orthorhombic In6P5As (C222) by PBE → theoretical largest energy gap near the Fermi level 0.266 eV, theoretical HOMO-LUMO gap 0.266 eV